At the r²SCAN level, NiCoS4 (P2_1/c, #14) shows a cell volume per atom of 15 Å3/atom.
According to HSE, NaBeF3 (Pnma, #62) has a theoretical electronic band gap of 8.8 eV.
According to r2SCAN+rVV10, NiMn2S3 (P6322) has a magnetization M of 0.0 Bohr magnetons per atom.
According to r²SCAN, NaVO2 (R-3m) has a cell volume per atom of 10 Å3/atom.